Calculated properties

Calculations on an O atom (bonded to 3 In and 1 Ga; 2.77 Å from the defect) at an O vacancy holding one H (charge -1; as H on metal; the missing O was bonded to 2 In and 1 Ga; nearest metals Zn at 1.5 Å, In at 1.9 Å, Zn at 2.1 Å, Zn at 2.6 Å and Ga at 3.0 Å) in a-InGaZnO4 (cooling rate 270 K/ps) with HSE06 on r2SCAN geometries (remark: such values missed their lab check; a learned potential made the glass; metals trap two of the electrons, and in HSE06 such forms are almost never as stable as charge +1; includes a lasting rearrangement of the glass) yield a quadrupole coupling C_Q of ¹⁷O of -1.68 MHz.